{"formula": "Σ51 (551)[1-10] symmetric tilt grain boundary in diamond-cubic Si", "xc": "DFT-r2SCAN", "nearest-neighbor Si-Si distance [Å]": 2.29}